When a NiAl7(11-20) slab [No. 187] (7.1 Å film) is calculated with GGA-PBEsol, the WF is 4.2 eV.

When a (100) film of Ni2GeSi (about 9 Å thick, with Pd for the outermost Ge) is calculated with GGA-PBE, the WF is 4.8 eV.